Calculated properties

When CH$_3$C(CH$_2$)OH* on Al/Rh-terminated RhAl(110) is calculated with RPBE//rev-vdW-DF2 (remark: the same calculation in rev-vdW-DF2 missed its lab check), the energy of adsorption (negative = exothermic) is -0.03 eV and the ΔE$_{form}$ with CH$_4$, H$_2$O and H$_2$ gases as the energy reference is 3.69 eV.
When the (10$\bar{1}$0) surface of WC [P$\bar{6}$m2, hexagonal] (WC-type structure, 17.7 Å slab, relaxed in the 1×1 cell, cut between atomic planes 1.68 Å apart, with C outermost on one side and W on the other, on the side cut with C outermost, for the W atom 0.61 Å below the outermost atom) is calculated with r2SCAN, the atomic displacement along the outward surface normal from the bulk-truncated position is 0.03 Å, the lateral displacement relative to the bulk-terminated position is 0.00 Å, the net Bader charge is 1.66 e and the minimum W-C distance is 2.12 Å.
When the reaction N-H* + Hf(NMe2)4 → N-Hf(NMe2)3* + HNMe2 (first ligand exchange) on TiN(111), with a full layer of NH in the places of the next N (0.93 nm² cell) is calculated with RPBE//r²SCAN+rVV10 (remark: not checked against measurements), the binding energy before reaction (negative if bound) is 0.79 eV, the energy of reaction between isolated reactants and isolated products is 1.15 eV, the energy change from the separated reactants to the separated products, at the energetically preferred site found is 0.61 eV and the ΔE$_{rxn}$ from the separated reactants to the adsorbed products, prior to desorption is 2.58 eV.
We ran PBEsol on a 1T-SnS$_2$-monolayer-supported Cu5 cluster (lowest form found, unreacted with the surface) (remark: the same calculation in r2SCAN+rVV10 missed its lab check; a much lower form may have been missed; rests on an intact structure that is metastable against reacting with the surface) and found that its splitting energy into 3-atom + 2-atom adsorbed clusters is 0.53 eV.
We ran r²SCAN+rVV10 on the reaction [C6H5N]H* + RuO4 → [C6H5N]ORuO2(OH)* at a full inhibitor layer of aniline (bound by aniline → C6H6N* + ½ H2; 5.4 per nm²) on bare Cu(111) (1.48 nm² cell) and found that its Bader partial charge on the reacting C atom in the transition-state structure is 0.08 e and its Bader partial charge on the reacting H atom in the transition-state structure is 0.19 e.
When gaseous Ir(Me-amd)(cod) (Me-amd: N,N'-dimethylacetamidinato, cod: 1,5-cyclooctadiene) is calculated with PBE0-D3(BJ), the total dipole moment is 2.66 D, the HOMO energy level is -5.32 eV, the theoretical energy difference between the LUMO and the HOMO is 4.70 eV, the E$_{ZPE}$ is 825.4 kJ/mol, the S°(298 K) is 543 J/(mol K) and the harmonic wavenumber of the strongest infrared band is 2992 cm^-1.
When an O vacancy holding two H in amorphous In-Ga-Zn oxide (In:Ga:Zn = 2:1:1) is calculated with HSE06 (remark: a learned potential made the glass; not checked against measurements), the σ over sites of the H insertion energy per atom, from H$_2$ gas into the vacancy, empty charge state 0, filled charge state 0, E$_F$ = CBM is 0.18 eV and the σ over sites of the H insertion energy per atom, from H$_2$ gas into the vacancy, empty charge state +2, filled charge state 0, E$_F$ = CBM is 0.28 eV.
We ran PBEsol + transition-state theory with r²SCAN vibrations on the Si adatom on the C49-type TiSi$_2$(010) surface terminated by Si atoms (ideal cut, lowest-energy termination) (remark: the same calculation in r2SCAN missed its lab check on pure metals' adatoms; this ideal face wouldn't be stable in equilibrium) and found that its log10[D$_d$ (cm²/s)] across [100] at T = 300 °C is -11.5.